Au6In5Bi in R32, +1.5% uniaxial strain along [1-100] by DFT (PBEsol) → N(E) within ~0.4 eV of E_F 0.369 states/eV per atom, strain energy per atom 0.473 meV atom⁻¹, axial stress under uniaxial loading (tensile positive) 0.525 GPa
CuNi2Zr2 in C2/c by DFT (r2SCAN) → volumetric mass density 7.854 g cm⁻³, average nearest-neighbor distance 2.500 angstrom, cell parameter a 8.800 angstrom, cell length b 5.119 angstrom, cell length c 7.138 angstrom, conventional unit-cell parameter β 107.1 degrees
CdZnK6H10 in I-42m, (001) plane strained biaxially by +2%, remaining dimensions unchanged by PET-OMat-S (machine-learned potential) → strain energy per atom 1.503 meV atom⁻¹, mean biaxial stress (tension positive) 0.614 GPa
HfCuO3 in R-3 by DFT (r2SCAN) → heat of formation -2.44 eV/atom
ordered Ge0.5Si0.5C in R3m by hybrid DFT (HSE06) → N(E) within ~0.2 eV of E_F 0.138 states/eV per atom
WHfSeTe3 in Pm by rVV10 (remark: without LO-TO splitting) → highest phonon wavenumber at q = 0 (without LO–TO splitting) 207 cm-1
Zn3Se2Te in I-4m2, uniaxial strain ∥ [100]: +1% by hybrid DFT (HSE06) → cell volume per atom 25.1 Å³ per atom
Ba3Si2Ge2 in Immm by PET-MAD-S 1.6 (machine-learned potential) → lowest zone-centre optic mode frequency (negative when imaginary) -71.16 cm-1
high-temperature BaSiO3 by DFT (PBEsol) → median optical transition energy 10.73 eV
TlNa2Br3 in Immm by DFT (r2SCAN) → electron effective mass 0.68 m_e
AgLuS2 in I4_1md by BLYP+D3 (remark: doubtful) → electron effective mass 0.27 m_e
Al3Ni2U in P6/mmm by DFT (PBEsol) (remark: not the ground state) → lowest zone-centre optic mode frequency (negative when imaginary) 117.4 cm-1